Calculated properties

compound; space group; method; result
Ga3GeAs4; No. 121; r²SCAN+rVV10; "theoretical density 5.17 g/cm3; ΔE vs. competing phases 117 meV atom⁻¹; cohesive energy (E_coh) 3.40 eV per atom; DOS at EF 0.30 per eV per atom"
C6H4B2N2SeCl6; C2/c; r²SCAN+rVV10; "theoretical density 2.10 g/cm3; ΔE vs. competing phases 192 meV atom⁻¹; cohesive energy (E_coh) 4.65 eV per atom"
Hf12TiN7; R-3; DFT (r2SCAN); "theoretical density 12.83 g/cm3; ΔE vs. competing phases 114 meV atom⁻¹; cohesive energy (E_coh) 7.04 eV per atom; DOS at EF 0.56 per eV per atom"
Ba6La2Ga4O15; No. 9; DFT (r2SCAN); "theoretical density 6.23 g/cm3; ΔE vs. competing phases -1 meV atom⁻¹; cohesive energy (E_coh) 5.57 eV per atom"